Q: What does HSE06-D3(BJ)//r2SCAN+rVV10 with a ωB97M-V cluster correction give for the etch step (*Ge)(*GeH)2Ge(OH) + H2O(g) + H2O(g) → (*Ge)(*GeH)Ge(OH)2 + *GeH2 + H2O(g) (H2O breaking the Ge-Ge chain bond, with a second H2O as the proton's relay) on Ge(110) with a monolayer of H (one on each outermost Ge atom) (periodic slab with a lateral area of 1.36 nm²) (remark: not checked against measurements)?
A: The coadsorption energy E_coads of both reactant molecules (negative = bound) is -0.79 eV, the ΣE(isolated products) − ΣE(isolated reactants) is 0.88 eV, the energy of reaction from infinitely separated reactants to surface-bound products prior to desorption is 0.60 eV and the desorption energy of the gas-phase product is 0.28 eV.

Task: estimate the r2SCAN+rVV10 result for the etch step (*N)2(*NH)SiF + HF(g) + NH3(g) → (*N)2SiF2···*NH2 + NH3(g) (HF adding across the Si-N back bond (to *NH), with NH3 as the proton's relay) on β-phase Si3N4(0001) with mixed surface termination, 6.0 NH2 plus 6.0 NH per nm² (lateral cell area of 1.50 nm²) (remark: not checked against measurements).
Answer: coadsorption energy of the two molecules before reaction (negative = bound) -1.28 eV, energy change of reaction, separated reactants to products after desorption 0.07 eV, energy change from the separated reactants to the products as adsorbed, desorption not included -0.39 eV and E_des of the gaseous product 0.46 eV